DFT results

formula  case  functional  remark  result
amorphous SiO2 terminated with free OH groups at 1.4 per nm²  etch step (*O)3Si(OH) + HF(g) + H2O(g) → (*O)2SiF(OH) + *OH + H2O(g) (HF breaking the Si-O back bond, with H2O as the proton's relay), at the Si that starts bonded to O at 1.62, O at 1.63, O at 1.65 and O at 1.66 Å, whose 1.66 Å bond breaks, 1.45 nm² cell  RPBE//r2SCAN+rVV10  r2SCAN+rVV10 missed its lab check on barriers; one patch of a glass that a learned potential made; one site of one small amorphous model; the surface is metastable, as it has a lower form  TS energy relative to isolated reactants 0.45 eV; reverse barrier from the adsorbed products 2.00 eV
amorphous WO3 with 4.1 × 10¹⁴ OH/cm² (model of W native oxide)  reaction O-H* + Ru(cymene)(chd) → O-Ru(chd)(cymene·H)* (Ru(cymene)(chd) = (1,3-cyclohexadiene)(p-cymene)ruthenium), 1.46 nm² cell  optB88-vdW//r2SCAN+rVV10  r2SCAN+rVV10 missed its lab check on barriers; a lower path may exist; one patch of a glass that a learned potential made  ETS relative to the separated reactants 0.40 eV
amorphous Al2O3 with 7.2 OH per nm²  reaction O-H* + Hf(MeCp)2Me(OMe) → O-Hf(MeCp)2(OMe)* + CH4 (Hf(MeCp)2Me(OMe) = methoxo(methyl)bis(methylcyclopentadienyl)hafnium), 2.22 nm² cell  r2SCAN+rVV10  this method missed its lab check on barriers; one patch of a glass that a learned potential made; the slab has a lower form  ETS relative to the separated reactants -0.78 eV
amorphous Si3N4 with 4.3 NH2 and 4.3 NH per nm², carrying the product of Mo(C6H6)2 → Mo(C6H6)* + C6H6  reaction Mo(C6H6)* + H2 → MoH(C6H6)* + H* (with that H on an atom that held the fragment, with further changes of bonds), 1.16 nm² cell  ωB97M-V//r2SCAN+rVV10  not checked against measurements; a lower path may exist; its edge-sharing tetrahedra may be unusually reactive; one patch of a glass that a learned potential made; the precursor's own reaction is doubtful; the slab has a lower form  ETS relative to the separated reactants 1.60 eV
amorphous phase of In2O3  reaction In-O + H2O → In-OH + H-O of one molecule with one In-O bond, at one 2.07 Å bond picked for a low transition state and for a low product, with the attacked In bonded to 5 O, and the leaving O to 3 In at angles of 90° and 143° to the bond  r2SCAN on r2SCAN+rVV10 geometries  barely checked against measurements; a learned potential made the glass; other bonds change too; probably about 0.2 eV too low, to judge by coupled cluster on molecules; the search is unsure in glasses with a metal; the attacked bond doesn't fully break; a higher saddle may lie on the way  ETS (vs. free gas + empty glass) 0.51 eV
bare Ru(0001)  reaction [C11H19O2]* + Hf(NMe2)4 → NMe2* + [C11H19O2]Hf(NMe2)3* (Hf(NMe2)4 = tetrakis(dimethylamido)hafnium) at a full inhibitor layer of 2,2,6,6-tetramethyl-3,5-heptanedione (enol) (bound by Hthd → C11H19O2* + ½ H2; 1.9 per nm²), 1.57 nm² cell  r2SCAN+rVV10  not checked against measurements; from a constrained structure, not a true saddle  ETS relative to the separated reactants 2.46 eV; surface reaction barrier starting from the adsorbed state 3.14 eV
Si(100)-2×1:H, with a single H on every dimer atom  reaction [C4H9O3P]H* + MoCl5 → [C4H9O3P]MoCl4* + HCl at a full inhibitor layer of butylphosphonic acid (bound by BuPO3H2 + H* → PC4H10O3* + H2; 5.1 per nm²), 1.18 nm² cell  r2SCAN+rVV10  not checked against measurements; from a constrained structure, not a true saddle; its electronic state is in doubt; the true top may be higher  ETS relative to the separated reactants 1.58 eV; surface reaction barrier starting from the adsorbed state 2.21 eV
FSG (SiOF) with 7 at.% F (modeled as Si36F8O68)  reaction Si-O + HF → Si-F + H-O of one molecule with one Si-O bond, at one 1.62 Å bond picked for a low transition state, with the attacked Si bonded to 1 F and 3 O, and the leaving O to 2 Si at an angle of 122° to the bond  r2SCAN on r2SCAN+rVV10 geometries  barely checked against measurements; the glass is a bond-switching model; probably about 0.2 eV too low, to judge by coupled cluster on molecules; the attacked bond doesn't fully break  ETS (vs. free gas + empty glass) 0.71 eV; activation energy relative to the molecule's lowest-energy state next to the bond 1.01 eV
methylated silica glass (SiCOH) with equal numbers of methyl groups and Si atoms (simulation cell Si22C22O33H66)  reaction Si-CH3 + HCl → Si-Cl + CH4 of one molecule with one Si-CH3 bond, at one 1.85 Å bond picked for a low product, with the attacked Si bonded to 2 O and 2 C, and the leaving C to 3 H and 1 Si at angles of 110°, 111° and 112° to the bond  r2SCAN+rVV10  barely checked against measurements; the glass is a bond-switching model; probably about 0.2 eV too low, to judge by coupled cluster on molecules  ETS (vs. free gas + empty glass) 1.39 eV; activation energy relative to the molecule's lowest-energy state next to the bond 1.38 eV
bare (110) face of tungsten  reaction MoO2Cl2 → MoOCl2* + O* at a full inhibitor layer of butylphosphonic acid (bound by BuPO3H2 → PC4H10O3* + ½ H2; 5.4 per nm²), 1.48 nm² cell  r2SCAN+rVV10  not checked against measurements; a higher saddle may lie on the way; other bonds change too; the inhibitors move aside, over an unknown barrier; the top may be a constrained point on the way into the layer  ETS relative to the separated reactants 0.71 eV; ΔETS, inhibited minus uninhibited surface, each at its best site 5.74 eV
amorphous phase of Si4O5N2  reaction Si-O + H2O → Si-OH + H-O of one molecule with one Si-O bond, at one 1.62 Å bond picked as typical, with the attacked Si bonded to 4 O, and the leaving O to 2 Si at an angle of 128° to the bond  r2SCAN+rVV10  barely checked against measurements; a learned potential made the glass; probably about 0.2 eV too low, to judge by coupled cluster on molecules; the highest of 2 saddles  ETS (vs. free gas + empty glass) 1.59 eV; activation energy relative to the molecule's lowest-energy state next to the bond 2.10 eV
amorphous HfO2 with 6.7×10¹⁴ OH/cm²  reaction O-H* + HfCp2Me2 → O-Hf(C5H5)2Me* + CH4 (HfCp2Me2 = bis(cyclopentadienyl)dimethylhafnium) at a full inhibitor layer of (dimethylamino)trimethylsilane (bound by SiMe3(NMe2) + H* → SiC3H9* + C2H7N; 2.5 per nm²), less one molecule per cell,, 1.19 nm² cell  rev-vdW-DF2//r2SCAN+rVV10  not checked against measurements; one patch of a glass that a learned potential made  ETS relative to the separated reactants 0.29 eV; surface reaction barrier starting from the adsorbed state 1.16 eV; ΔETS, inhibited minus uninhibited surface, each at its best site 0.56 eV; energy change of reaction from isolated reactants to adsorbed products -1.35 eV; reaction energy including product desorption, relative to the separated reactants -1.74 eV
bare TiN(100)  reaction Ru(EtCp)(dmpd) → Ru(EtCp)* + dmpd* (Ru(EtCp)(dmpd) = (2,4-dimethylpentadienyl)(ethylcyclopentadienyl)ruthenium) at a full inhibitor layer of butanethiol (bound by BuSH → C4H9S* + ½ H2; 5.6 per nm²), 1.78 nm² cell  optB88-vdW//r2SCAN+rVV10  not checked against measurements; a surface atom is drawn up, over an unknown barrier; its electronic state is in doubt; the inhibitors move aside, over an unknown barrier; the reference layer relaxed to a lower form; the top may be a constrained point on the way into the layer  ETS relative to the separated reactants 7.72 eV; ΔETS, inhibited minus uninhibited surface, each at its best site 7.73 eV
4H-SiC(0001) that is otherwise covered with H  reaction B(CH3)3(g) → B(CH3)2* + CH3* (dissociative adsorption) at two neighbouring top atoms (bare Si and bare Si), 0.98 nm² cell  r2SCAN+rVV10  this method missed its lab check on barriers; a spin crossing wasn't calculated; its electronic state is in doubt  ETS relative to separated reactants -0.61 eV
bare (110) face of molybdenum  reaction Mo(PhEt)2 → Mo(PhEt)* + PhEt* (Mo(PhEt)2 = bis(ethylbenzene)molybdenum) at a full inhibitor layer of pyridine (bound by pyridine → C5H4N* + ½ H2; 4.6 per nm²), less one molecule per cell,, 1.54 nm² cell  rev-vdW-DF2//r2SCAN+rVV10  not checked against measurements; a structure isn't fully relaxed; from a constrained structure, not a true saddle  ETS relative to the separated reactants 4.59 eV; ΔETS, inhibited minus uninhibited surface, each at its best site 7.49 eV
amorphous phase of Hf2Si2O5N2  reaction Si-N + H2O → Si-OH + H-N of one molecule with one Si-N bond, at one 1.78 Å bond picked for a low transition state and for a low product, with the attacked Si bonded to 3 O and 1 N, and the leaving N to 3 Si at angles of 116° and 120° to the bond  PBE0-D3(BJ) on r2SCAN+rVV10 geometries  barely checked against measurements; a learned potential made the glass; probably about 0.2 eV too low, to judge by coupled cluster on molecules; the search is unsure in glasses with a metal  ETS (vs. free gas + empty glass) -0.20 eV; activation energy relative to the molecule's lowest-energy state next to the bond 0.21 eV
bare (111) face of copper  reaction RuO4 → RuO3* + O* at a full inhibitor layer of pyrrole (bound by pyrrole → C4H4N* + ½ H2; 4.0 per nm²), less one molecule per cell,, 1.48 nm² cell  rev-vdW-DF2//r2SCAN+rVV10  not checked against measurements  ETS relative to the separated reactants -1.51 eV; surface reaction barrier starting from the adsorbed state 1.06 eV; ΔETS, inhibited minus uninhibited surface, each at its best site 0.28 eV
amorphous TiO2 with 4.1×10¹⁴ OH/cm²  reaction O-H* + Mo(NMe2)4 → O-Mo(NMe2)3* + HNMe2 (Mo(NMe2)4 = tetrakis(dimethylamido)molybdenum), 1.46 nm² cell  optB88-vdW//r2SCAN+rVV10  r2SCAN+rVV10 missed its lab check on barriers; a lower path may exist; one patch of a glass that a learned potential made  ETS relative to the separated reactants -1.90 eV
amorphous CaMgSi2O6  reaction Si-O + H2O → Si-OH + H-O of one molecule with one Si-O bond, at one 1.61 Å bond picked for a low transition state, with the attacked Si bonded to 4 O, and the leaving O to 1 Si and 3 Ca at angles of 94°, 105° and 136° to the bond  PBE0-D3(BJ) on r2SCAN+rVV10 geometries  barely checked against measurements; a learned potential made the glass; other bonds change too; probably about 0.2 eV too low, to judge by coupled cluster on molecules; the search is unsure in glasses with a metal; the highest of 2 saddles; the attacked bond doesn't fully break  ETS (vs. free gas + empty glass) 0.23 eV
hydrogenated amorphous silicon carbonitride (a-SiCN:H, 21 at.% H, Si46N32C26H28 cell)  reaction Si-N + H2O → Si-OH + H-N of one molecule with one Si-N bond, mean over 3 typical bonds  PBE0-D3(BJ) on r2SCAN+rVV10 geometries  barely checked against measurements; the glass is a bond-switching model; this glass's gap and easiest reactions may be those of defects; probably about 0.2 eV too low, to judge by coupled cluster on molecules; many such bonds gave no path; at some sites the attacked bond doesn't fully break; at some sites a higher saddle may lie on the way  ETS (vs. free gas + empty glass) 1.59 eV
bare (001) face of TiSi2 in the C54 structure (Strukturbericht notation)  reaction HfCl4 → HfCl4* (between the inhibitors) at a full inhibitor layer of bis(dimethylamino)dimethylsilane (bound by SiMe2(NMe2)2 → SiC4H12N* + C2H6N*; 1.3 per nm²), 1.57 nm² cell  rev-vdW-DF2//r2SCAN+rVV10  not checked against measurements; the slab has a lower form; the top may be a constrained point on the way into the layer  ETS relative to the separated reactants -0.16 eV; surface reaction barrier starting from the adsorbed state 0.15 eV
porous organosilicate glass (SiCOH) with two methyl groups to three Si (modelled as Si27C18O45H54)  reaction Si-O + HCl → Si-Cl + H-O of one molecule with one Si-O bond, at one 1.63 Å bond picked for a low product, with the attacked Si bonded to 3 O and 1 C, and the leaving O to 2 Si at an angle of 151° to the bond  rev-vdW-DF2 on r2SCAN+rVV10 geometries  barely checked against measurements; the glass is a bond-switching model; probably about 0.2 eV too low, to judge by coupled cluster on molecules  ETS (vs. free gas + empty glass) 0.91 eV; activation energy relative to the molecule's lowest-energy state next to the bond 1.25 eV
a-SiC:H (42 at.% H, Si40C44H60)  reaction Si-CH3 + H2 → Si-H + CH4 of one molecule with one Si-CH3 bond, at one 1.88 Å bond picked for a low transition state and for a low product, with the attacked Si bonded to 2 C and 2 Si, and the leaving C to 3 H and 1 Si at angles of 108°, 109° and 114° to the bond  PBE0-D3(BJ) on r2SCAN+rVV10 geometries  barely checked against measurements; the glass is a bond-switching model; other bonds change too; probably about 0.2 eV too low, to judge by coupled cluster on molecules  ETS (vs. free gas + empty glass) 2.60 eV; activation energy relative to the molecule's lowest-energy state next to the bond 2.13 eV
a-Si:H with 10 at.% H (H12Si108 model)  reaction Si-H + H2O → Si-OH + H2 of one molecule with one Si-H bond, at one 1.49 Å bond picked as typical, with the attacked Si bonded to H at 1.49, H at 1.49, Si at 2.34 and Si at 2.36 Å, and the leaving H to 1 Si  r2SCAN on r2SCAN+rVV10 geometries  barely checked against measurements; a learned potential made the glass; some cells of the glass have a lower form; probably about 0.2 eV too low, to judge by coupled cluster on molecules  ETS (vs. free gas + empty glass) 1.67 eV